formula	system	functional	result
the second transition state in the aqueous cleavage of the Si-N bond of SiF3-N(SiH3)2 (a cluster model of silicon nitride) by HF2⁻	2 further explicit waters, etchant at 1 mol/L, associative path; at this point: Si-F forms and H transfer	ωB97M-V/SMD//B3LYP-D4	WBI of the Si–N bond to the leaving group 0.64; IAO net charge q(Si) of the central atom 1.96 e; IAO atomic charge on the departing N atom -1.34 e; Wiberg bond order of the Si–F bond being formed 0.22
first intermediate in the aqueous cleavage of the Si-N bond of Si(CH3)(NH2)2-NHSiH3 (a cluster model of SiCN) by HF with H3PO4	3 further explicit waters, etchant at 1 mol/L, its parts already together, associative path; at this point: adduct	ωB97M-V/SMD//B3LYP-D4	WBI of the Si–N bond to the leaving group 0.79; IAO net charge q(Si) of the central atom 1.72 e; IAO atomic charge on the departing N atom -1.14 e; bond order (Wiberg) of the new Si–F linkage 0.46
the first transition state in the aqueous cleavage of the Si-N bond of Si(NH2)3-NH2 (a cluster model of silicon nitride) by HF2⁻	4 further explicit waters, etchant at 1 mol/L, associative path; at this point: Si-F forms	ωB97M-V/SMD//B3LYP-D4	WBI of the Si–N bond to the leaving group 0.55; IAO net charge q(Si) of the central atom 1.75 e; IAO atomic charge on the departing N atom -0.79 e; Wiberg bond order of the Si–F bond being formed 0.15
fifth transition state in the aqueous cleavage of the Si-N bond of Si(NH2)2F-N(SiH3)2 (a cluster model of silicon nitride) by H2PO4⁻	3 further explicit waters, etchant at 1 mol/L, associative path; at this point: Si-N breaks	ωB97M-V/SMD//B3LYP-D4	WBI of the Si–N bond to the leaving group 0.05; IAO net charge q(Si) of the central atom 1.87 e; IAO atomic charge on the departing N atom -1.19 e
first intermediate in the aqueous cleavage of the Si-N bond of SiF2-NH in the ring SiF2NH(SiH2NH) (a cluster model of silicon nitride) by water	3 further explicit waters, in pure water, associative path; at this point: adduct	ωB97M-V/SMD//B3LYP-D4	WBI of the Si–N bond to the leaving group 0.59; IAO net charge q(Si) of the central atom 1.89 e; IAO atomic charge on the departing N atom -1.19 e; bond order (Wiberg) of the new Si–O linkage 0.53
second intermediate of Si–N bond hydrolysis assisted by H3PO4 in SiF3–NHSi(CH3)3 (SiCN cluster model) in aqueous solution	3 further explicit waters, etchant at 1 mol/L, associative path; at this point: adduct	ωB97M-V/SMD//B3LYP-D4	WBI of the Si–N bond to the leaving group 0.49; IAO net charge q(Si) of the central atom 2.01 e; IAO atomic charge on the departing N atom -0.94 e; bond order (Wiberg) of the new Si–O linkage 0.63
second intermediate in the aqueous cleavage of the Si-N bond of SiF2-NH in the ring SiF2NH(SiH2NH) (a cluster model of silicon nitride) by HF with H3O⁺	3 further explicit waters, etchant at 1 mol/L, its parts already together, associative path; at this point: adduct	ωB97M-V/SMD//B3LYP-D4	WBI of the Si–N bond to the leaving group 0.42; IAO net charge q(Si) of the central atom 1.96 e; IAO atomic charge on the departing N atom -0.96 e
the first transition state in the aqueous cleavage of the Si-N bond of Si(OSiH3)(NH2)2-NHSiH3 (a cluster model of silicon oxynitride) by HO2⁻ (keeping its O-O bond)	3 further explicit waters, etchant at 1 mol/L, associative path; at this point: Si-O forms	ωB97M-V/SMD//B3LYP-D4	WBI of the Si–N bond to the leaving group 0.77; IAO net charge q(Si) of the central atom 1.76 e; IAO atomic charge on the departing N atom -1.18 e; Wiberg bond order of the Si–O bond being formed 0.16
second transition state in the aqueous cleavage of the Si-N bond of SiF3-NHSi(NH2)3 (a silicon nitride cluster model) by HF with H3O⁺	3 further explicit waters, etchant at 1 mol/L, its parts already together, associative path; at this point: H transfer	ωB97M-V/SMD//B3LYP-D4	WBI of the Si–N bond to the leaving group 0.60; IAO net charge q(Si) of the central atom 2.04 e; IAO atomic charge on the departing N atom -1.08 e
second transition state in the aqueous cleavage of the Si-N bond of Si(OSi(OH)3)(OH)2-NHSiH3 (a cluster model of nitride with silica on it) by two HF	3 further explicit waters, etchant at 1 mol/L, its parts already together, associative path; at this point: Si-N breaks	ωB97M-V/SMD//B3LYP-D4	WBI of the Si–N bond to the leaving group 0.23; IAO net charge q(Si) of the central atom 1.94 e; IAO atomic charge on the departing N atom -0.97 e